Formula; Space group; System; Theory; Bader charge of Cd (in the lowest state) [e]; Magnetic moment of Cd (in the lowest state) [μB]; Relaxation volume (in the lowest state) [Å³]; Shortest Cd-Ti distance (in the lowest state) [Å]; Shortest Cd-Ta distance (in the lowest state) [Å]; Shortest Cd-N distance (in the lowest state) [Å]
tetragonal TiTaN2; I4_1/amd; cadmium diffusion via vacancies, ordered alloy, substitutional on the N site, paired with a N vacancy; r2SCAN; -0.58; 0; 14.4; 2.38; 2.49; 2.79